First-principles data

HISS gives Al_Pt (6-fold site) in Ba₃Pt₇Ga₂ (C2/m) (on 1 of 21 sublattice sites) an electronic DOS in a window of about ±0.4 eV centered on the Fermi energy of 0.285 states/eV per atom.
HSE06 gives Zr₁₀IrSb₅ (C2) an electronic DOS in a window of about ±0.4 eV centered on the Fermi energy of 0.575 states/eV per atom.
PBEsol predicts that Co substituting for Zn in Mn2RuZnN (P4/mmm) (1 in 8) has an electronic DOS in a window of about ±0.4 eV centered on the Fermi energy of 0.721 states/eV per atom, a spin polarization around the Fermi energy of -4.29 %, a net spin magnetic moment per cell of 1.156 Bohr magnetons and a maximum spin magnetic moment on a single atom of 2.154 Bohr magnetons.
HSE06 gives neutral Oᵢ in TaAu₂Cu (P4/mmm) (32-atom supercell) an electronic DOS in a window of about ±0.4 eV centered on the Fermi energy of 0.458 states/eV per atom.
v2-sregTM predicts that Ba₂AgGa₄Ge₃ (P4̄m2) has an electronic DOS in a window of about ±0.4 eV centered on the Fermi energy of 0.354 states/eV per atom.
PBEsol gives Ta₄Ti₃C₇ (R3m) an electronic DOS in a window of about ±0.4 eV centered on the Fermi energy of 0.288 states/eV per atom.
HSE06 gives neutral V_In (site 2 of 5) in Ca₃YIn₁₂ (P4/mmm) (32-atom supercell) an electronic DOS in a window of about ±0.4 eV centered on the Fermi energy of 0.400 states/eV per atom.
r2SCAN+SOC predicts that Sn_Al (site 1 of 4) in CuAl₃ (R3̄m) (on 1 of 24 sublattice sites) has an electronic DOS in a window of about ±0.4 eV centered on the Fermi energy of 0.364 states/eV per atom.